Computed values

SevenNet-l3i5 (machine-learned potential) run on HfNi4S4 (I-42m) finished: wavenumber of the lowest-lying optical phonon at the Brillouin zone centre (negative if imaginary) = 36.49 cm^-1
GGA-PBEsol run on Ca6IrO (P-31m) finished: wavenumber of the lowest-lying optical phonon at the Brillouin zone centre (negative if imaginary) = 60.82 cm^-1